Calculated properties

[hybrid DFT (HSE06)] MgPt2Al (P4/mmm), (110) surface, 8.2 Å film: electron work function = 4.49 eV
[optB88-vdW] Hf4C2AsS (P-6m2), (11-20) surface, 8.4 Å film: electron work function = 3.89 eV
[DFT (PBEsol)] Y5SiSe5 (010) surface (#12), 8.5 Å thick: electron work function = 3.46 eV
[DFT (PBEsol)] PtAuSn4 (P4/mmm), (101) surface, 7.6 Å film: electron work function = 4.14 eV
[AM05] SnZnSSe, point defect Ga_Zn in a sheet, 1 in every 9 substituted (remark: doubtful): electron work function = 3.84 eV
[DFT (LDA)] PtAg (010) surface (#59), 11.8 Å thick (remark: doubtful: the cells may differ in a second way, such as a distortion that only some of them made, so their differences needn't come from the stated change): electron work function = 5.45 eV
[r²SCAN+SOC] Y5AuTe4 (I4/m), (001) surface, 6.1 Å film: electron work function = 3.26 eV
[DFT (PBEsol)] Ni5Cu (11-20) surface (#187), 3.7 Å thick: electron work function = 4.60 eV
[DFT (r2SCAN)] Ba8Pt3Pd2 (C2/m), (110) surface, 15.3 Å film (remark: doubtful: the differences between the cells may be largely numerical noise or rounding): electron work function = 2.22 eV
[DFT (PBEsol)] SrRh2Bi2 (010) surface (#11), 4.7 Å thick: electron work function = 3.40 eV
[DFT (PBEsol)] BaCa2Zn2Ga2 (11-20) surface (#166), 4.5 Å thick: electron work function = 2.88 eV
[HSE03] Sr2PdAl (11-20) surface (#160), 4.4 Å thick: electron work function = 2.81 eV
[hybrid DFT (HSE06)] CaMg4Au2 (001) surface (#136), 4.4 Å thick (remark: doubtful): electron work function = 3.51 eV
[DFT (r2SCAN)] Sr3ZnIn (001) surface (#63), 8.5 Å thick: electron work function = 2.93 eV
[DFT (PBEsol)] V2RhPd2 (110) surface (#139), 3.8 Å thick: electron work function = 4.83 eV
[DFT (PBEsol)] SrCaAg (100) surface (#107), 3.8 Å thick (remark: doubtful: the cells may differ in a second way, such as a distortion that only some of them made, so their differences needn't come from the stated change): electron work function = 3.16 eV
[optB86b-vdW] WTiSiGe3 (100) surface (#5), 10.5 Å thick: electron work function = 4.62 eV
[DFT (PBEsol)] ordered Ta0.5Nb0.5W0.5Mo0.5 (110) surface (#216), 9.1 Å thick: electron work function = 4.68 eV
[r²SCAN+rVV10+SOC] Bi2In3SbTe9, neutral Bi vacancy in a sheet, 30-atom cell (remark: doubtful): electron work function = 4.81 eV
[MVS] Pd5Au (100) surface (#12), 11.3 Å thick: electron work function = 5.18 eV
[hybrid DFT (HSE06)] Y4CuIn (010) surface (#11), 13.9 Å thick: electron work function = 2.70 eV
[HISS] iron arsenide, (001)-oriented slab, roughly 9 Å in thickness, outermost As sites occupied by Bi (remark: doubtful): electron work function = 4.44 eV
[DFT (r2SCAN)] RuIr (P-3m1), (10-10) surface, 4.7 Å film: electron work function = 5.21 eV
[DFT (r2SCAN)] triiron aluminide, (10-10)-oriented slab, thickness ≈ 9 Å, indexed as {10-10} in the underlying hexagonal cell: electron work function = 4.61 eV